DFT results

cubic titanium carbide, +1.2% biaxial strain in the (001) plane | MEAM (force field) | strain energy per atom: 5.472 meV per atom | mean in-plane stress (negative in compression): 6.599 GPa
cubic boron arsenide | DFT (PBE) | formation enthalpy: -0.01 eV/atom